Formula	Space group	Method	Result
CdBe₂Te₃ (cadmium beryllium telluride)	Fdd2, no. 43	HSE	calculated minimum direct band gap 2.69 eV
MgHg2CdS4	I-42m	HSE	calculated minimum direct band gap 1.73 eV; calculated Eg^SOC 1.72 eV